DFT-r2SCAN gives D022 Al3V (ε_[100] = -1.6%, uniaxial) a V/N of 14.3 Å³/atom.
DFT-r2SCAN predicts that MnSi4 [I4/mmm] has a V/N of 14.7 Å³/atom.
DFT-r2SCAN predicts that Sn3Cd5Se8 [R-3m] (remark: without LO-TO splitting) has a highest phonon wavenumber at q = 0 (without LO–TO splitting) of 155 1/cm.
DFT-r2SCAN predicts that SrPtP [P-6m2] has a density of electronic states g(E) within roughly 0.2 eV on either side of the Fermi level of 0.389 states/eV per atom and a mean Fermi velocity ⟨v_F⟩ of 7.090 10⁵ m/s.
DFT-PBEsol predicts that InAlBAs3 [P3m1] has a heat of formation of 0.05 eV per atom.
AM05 gives Al3FeTi2 [R-3m] a magnetization M of 0.21 μB/atom.
MACE-MPA-0 (machine-learned potential) gives Ag8Ni [I4/mmm] an isotropic shear modulus μ (Hill approximation) of 29.06 GPa, an isotropic Young's modulus in the Voigt–Reuss–Hill (VRH) scheme of 78.57 GPa, a stiffness matrix element C11 of 136.2 GPa, a stiffness matrix element C12 of 48.93 GPa, a stiffness matrix element C13 of 78.97 GPa and a stiffness matrix element C33 of 108.1 GPa.
PBEsol+D3(BJ) predicts that orthorhombic SiS2 (ε_[100] = -1.5%, uniaxial) (remark: doubtful: it relaxed to a cell whose proportions differ from the given one's by over 8%) has a minimum optical phonon frequency ω_min at the Γ point (imaginary modes negative) of 95.05 1/cm.